{"formula": "CuBe2BS4", "sg": "I-42m", "case": "temperature: 300", "xc": "Boltzmann equation in PET-MAD, on a structure that the potential relaxed and DFT didn't", "mean lattice thermal conductivity at 300 K by the Boltzmann equation in a learned potential [W/(m K)]": 18.76, "lattice thermal conductivity in its best direction at 300 K by the Boltzmann equation in a learned potential [W/(m K)]": 18.92, "lattice thermal conductivity in its worst direction at 300 K by the Boltzmann equation in a learned potential [W/(m K)]": 18.67, "ratio of the best direction's lattice thermal conductivity to the worst's at 300 K by the Boltzmann equation in a learned potential": 1.01, "mean lattice thermal conductivity with one isotope of each element at 300 K by the Boltzmann equation in a learned potential [W/(m K)]": 19.15, "mean width of the phonons, as a share of their frequency, at 300 K by the Boltzmann equation in a learned potential [%]": 0.9}
{"formula": "Li4Y3Ge4", "sg": "Immm", "xc": "r2SCAN, from the optical spectrum", "plasma energy of the free electrons [eV]": 2.81}
{"formula": "cubic pyrochlore scandium pyrogermanate", "xc": "r²SCAN", "calculated least direct gap [eV]": 4.35}
{"formula": "Pd5InGe", "sg": "P4/mmm", "case": "wavelength: 1550, thickness: 10", "xc": "r2SCAN, from the optical spectrum", "plasma energy of the free electrons [eV]": 5.30}
{"formula": "YCo4B", "sg": "P6/mmm", "xc": "GGA-PBE", "density [g/cm³]": 7.52, "energy above competing phases [meV/atom]": 11, "cohesive energy [eV/atom]": 5.39, "states at Fermi level [per eV per atom]": 1.29}
{"formula": "Pb3WO6", "sg": "R3", "xc": "r²SCAN", "density [g/cm³]": 9.41, "energy above competing phases [meV/atom]": 62, "cohesive energy [eV/atom]": 5.04}
{"formula": "Pd5SbAs", "sg": "P4/mmm", "xc": "r²SCAN", "formation energy [eV per atom]": -0.40}
{"formula": "Rb2Ca(TeO3)2", "sg": "R-3m", "xc": "r²SCAN", "formation energy [eV per atom]": -1.84}